First-principles data

| Crystal | Symmetry | Case | Theory | Remark | Result |
|---|---|---|---|---|---|
| BeCs₂GeTe₄ | #15 | - | r2SCAN+rVV10 | - | theoretical band gap 0.59 eV |
| Co₆Zr₂B | #225 | - | r2SCAN+DMFT at 600 K with a fixed double counting | with mostly assumed scattering | paramagnet's electronic thermal conductivity at 600 K by DMFT 28.1 W/(m K) |
| Ni₄NaO₅ | #2 | - | DFT-r2SCAN | - | bulk modulus 174 GPa |
| Al₄AgNaK₂S₈(001) surface | #2 | - | r2SCAN+rVV10 | - | surface energy 0.38 J/m² |
| MgZn3O4 | P-43m | temperature: 300, grain: 20 | DFT-r2SCAN | - | lattice thermal conductivity along c at 300 K by the Boltzmann equation in r2SCAN 34.48 W/(m K) |
| SnSc₂Se₄ | #166 | - | Meep, on r2SCAN+rVV10 with the gap of HSE06 | - | wire-grid extinction ratio at 365 nm 59.5 dB; wire-grid transmittance at 365 nm 57 % |
| CaCu5 | P6/mmm | - | DFT-PBEsol | - | magnetic moment 0.00 μB per atom |
| WInN₂ | #187 | - | DFT-r2SCAN | - | volume 13.1 Å³ per atom |
| U₃Ba₂O₁₁ | #8 | temperature: 600 | r2SCAN+U | - | lattice thermal conductivity along c at 600 K by the Boltzmann equation in r2SCAN+U 1.24 W/(m K) |
| CoNi3H6 | R3 | no spin | DFT-r2SCAN | - | formation energy 0.12 eV per atom |
| Cd₂Ti | #191 | - | optB86b-vdW | - | magnetic moment 0.00 μB per atom |
| vaterite-type TbBO₃ | #15 | - | r2SCAN, at 300 K with vibrations | - | volume at 300 K with vibrations by r2SCAN 11.14 Å³ per atom |